Calculated properties

| formula | case | theory | remark | log10 of the net rate per site in s⁻¹, ignoring competing reactions (150 °C) | log10 of the net rate per site in s⁻¹, ignoring competing reactions (250 °C) | log10 of the net rate per site in s⁻¹, ignoring competing reactions (350 °C) | log10 of the net rate per site in s⁻¹, ignoring competing reactions (450 °C) |
|---|---|---|---|---|---|---|---|
| amorphous HfO2 with 6.7 OH per nm² | reaction C3H7O* + H2O → iPrOH + OH* at a full inhibitor layer of isopropanol (bound by iPrOH + OH* → C3H7O* + H2O; 5.0 per nm²), 1.19 nm² cell, gas at 10 Pa | transition-state theory on rev-vdW-DF2//r2SCAN+rVV10 | r2SCAN+rVV10 missed its lab check on layers' densities and losses; an unconfirmed saddle; one patch of a glass that a learned potential made; other bonds change too; the loss may only thin the layer; the product isn't quite the equation's; the top comes before the co-reactant splits; with estimated vibrations | 0.4 | 0.9 | 1.3 | 1.6 |